Simulation summary

DFT-PBEsol gives trigonal Al3NiCo2 (P3m1, trigonal) a magnetic moment of 0.39 μ_B/atom.

DFT-HSE06 gives a neutral Ag-on-Al antisite defect (AgAl) (next to 2 Ag, 6 Al and 4 Cu) in orthorhombic Al2CuAg2 (Imm2, orthorhombic) (35-atom cell) a D(E) averaged from about 0.4 eV below to about 0.4 eV above EF of 0.244 states/eV per atom.

DFT (LDA) predicts that cubic FeMoV2 (110) (Fm-3m, cubic) (8.3 Å film) has a D(E) averaged from about 0.2 eV below to about 0.2 eV above EF of 0.992 states/eV per atom.

PBEsol+DMFT predicts that Ni substituting for Zn in ZnIn2S2Se2 (P1) (1 in 5) has a largest persistent d-electron local moment in the paramagnet of 1.842 Bohr magnetons and a largest equal-time local magnetic moment of any d shell of 1.901 Bohr magnetons.

DFT (LDA) predicts that tetragonal AgRuSrP (100) (P4/nmm, tetragonal) (7.9 Å film) has a D(E) averaged from about 0.2 eV below to about 0.2 eV above EF of 0.663 states/eV per atom.

v2-sregTM predicts that Si substituting for C (site 1 of 2) in Hf4C3O (Cmmm) (1 in 12) has a D(E) averaged from about 0.4 eV below to about 0.4 eV above EF of 0.233 states/eV per atom.

HISS predicts that the (001) surface of Li2O (P42/mnm) (18.4 Å film) has a VBM depth below vacuum of 6.39 eV.

DFT-r2SCAN gives monoclinic Ni4TiZrHfAs4 (Pm, monoclinic) (remark: doubtful: the average over energy may be far from the value at the Fermi level itself, and can even change the other way) a D(E) averaged from about 0.4 eV below to about 0.4 eV above EF of 0.373 states/eV per atom.

DFT-HSE06 gives monoclinic InAgMg2Se4 (010) (Cm, monoclinic) (8.5 Å film) a calculated VBM–CBM gap of 2.23 eV.

WC predicts that Zr2AuAg (I4/mmm) has a calculated VBM–CBM gap of 0.00 eV.

DFT-PBEsol predicts that a neutral Ga-site vacancy (VGa) (5-fold site) in tetragonal Ga2Pt2Ba (P4/nmm, tetragonal) (30-atom cell) has a D(E) averaged from about 0.4 eV below to about 0.4 eV above EF of 0.510 states/eV per atom.

DFT-r2SCAN predicts that the (110) surface of AuCuIn (I4mm) (9.6 Å film) has a surface energy of 0.52 J m-2.

HISS predicts that a neutral O-site vacancy (VO) (3-fold site) in tetragonal Sn2Ni2BaO7 (I4/mmm, tetragonal) (24-atom cell) (remark: not the ground state) has a M_tot per cell of 8 Bohr magnetons and a maximum local spin moment of 1.774 Bohr magnetons.

vdW-DF-cx predicts that a (0001) slab of rhombohedral Sn2Se3 (tin sesquiselenide) (R-3c, rhombohedral) (6.5 Å film) has a calculated lowest direct band-gap energy E_dir of 0.800 eV.

DFT-PBEsol predicts that the (110) surface of Ba2CdTeO6 (Fm-3m) (5.9 Å film) has a VBM depth below vacuum of 5.70 eV.

DFT-r2SCAN predicts that a neutral N vacancy (site 1 of 3) in Ga6Al2N3As5 (P1) (32-atom cell) has an average nearest-neighbor outward relaxation at the defect site of -0.007 Å and a largest displacement of a host atom of 0.443 Å.

HSE06+D3 gives an As substitutional on C (AsC) (next to 3 H) in monoclinic H6NC2OCl (P21/m, monoclinic) (1 in 8) a calculated widest DOS gap near the Fermi level EF of 3.429 eV, a calculated HOMO-LUMO energy gap ΔEHL of 2.006 eV, a M_tot per cell of 1 Bohr magnetons and a maximum local spin moment of 0.283 Bohr magnetons.

DFT-HSE06 gives tetragonal ordered Cs0.5Rb0.5CdSb0.25As0.75 (I4mm, tetragonal) a cell volume per atom of 32.6 Å3/atom.

DFT-HSE06 gives a neutral Al-site vacancy (VAl) (next to 2 As and 2 P) in monoclinic ordered In0.4Al0.6P0.4As0.6 (Cm, monoclinic) (30-atom cell, from the pure elements) (remark: doubtful: it includes the strain energy of another functional's geometry) an energy of formation of 5.47 eV.

DFT-HSE06 gives monoclinic Sn6Au2NiPd (010) (P21/c, monoclinic) (9.6 Å film) a D(E) averaged from about 0.2 eV below to about 0.2 eV above EF of 0.382 states/eV per atom.

rVV10 gives an Au substitutional on Mg (AuMg) in tetragonal ordered Mg0.2Hg0.4Zn0.4Te (I-4m2, tetragonal) (1 in 5) (remark: doubtful: it includes the strain energy of another functional's geometry) a substitutional energy of 2.24 eV.

DFT-HSE06 predicts that a neutral Cu-site vacancy (VCu) (site 3 of 3) in tetragonal Cu4Ba2GeSb3 (P-4m2, tetragonal) (30-atom cell) has a D(E) averaged from about 0.4 eV below to about 0.4 eV above EF of 0.305 states/eV per atom.

DFT (LDA) gives a neutral Cu-on-Sc antisite defect (CuSc) (6-fold site) in monoclinic Cu2Sc3CsTe6 (C2/m, monoclinic) (36-atom cell, from the pure elements) (remark: doubtful: it includes the strain energy of another functional's geometry) an energy of formation of 4.68 eV.

DFT-HSE06 predicts that monoclinic Sr2SiF8 (C2/m, monoclinic) has a cell length a of 9.721 Å, a b lattice parameter of 7.394 Å, a unit-cell parameter c of 4.665 Å, a density of 3.733 g cm⁻³, a mean distance to the closest neighbouring atom of 1.947 Å and a mean nearest-neighbour (NN) distance of silicon for a coordination number of 6 of 1.701 Å.

HSE06+D3(BJ) predicts that Ta substituting for Zr (site 2 of 2) in ZrSnS3Se (P3m1) (1 in 6) has a calculated HOMO-LUMO energy gap ΔEHL of 0.000 eV.

DFT-HSE06 predicts that a neutral Pd-site vacancy (VPd) in tetragonal Ni5Pd2Fe (I4/mmm, tetragonal) (32-atom cell) (remark: doubtful: the run may have ended in a false, metastable or unconverged electronic or spin state) has a D(E) averaged from about 0.4 eV below to about 0.4 eV above EF of 0.308 states/eV per atom, a spin polarization near the Fermi level of -29.06 %, a M_tot per cell of 32.32 Bohr magnetons and a maximum local spin moment of 3.493 Bohr magnetons.

WC predicts that monoclinic GaIn3Sc2N6 (C2/m, monoclinic) has a calculated VBM–CBM gap of 0.34 eV.

DFT-r2SCAN gives tetragonal NiCrSrP2 (100) (I-4m2, tetragonal) (7.6 Å film) (remark: doubtful) a D(E) averaged from about 0.2 eV below to about 0.2 eV above EF of 0.662 states/eV per atom.

r2SCAN0 gives Ga substituting for Zn in K4ZnSb2 (R-3m) (1 in 4) (remark: doubtful: differences from other cells or methods may come from unequal k-meshes, smearings or other settings) a calculated widest DOS gap near the Fermi level EF of 1.276 eV.

DFT-PBEsol gives a (010) slab of orthorhombic Te (tellurium) (P212121, orthorhombic) (17.0 Å film) a surface energy of 0.21 J m-2.

DFT-PBEsol predicts that orthorhombic Ca3S5O (Imm2, orthorhombic) (remark: doubtful: the cell and its end members may not have kept one structure) has a mixing energy relative to CaO2 and CaS2 in the Immm structure of -4.839 meV per atom.

r2SCAN+SOC predicts that tetragonal Ga3RhSc4 (110) (P4/mmm, tetragonal) (7.0 Å film) (remark: doubtful: it includes the strain energy of another functional's geometry) has a surface energy of 1.37 J m-2.